compound, case, method, Mg–Si nearest-neighbour bond length for charge 0 [Å], Mg dopant offset from the lattice site at q = 0 [Å]
zinc-blende GeSi, Mg_{Ge} center, DD-RSH-CAM, 2.45, 0.14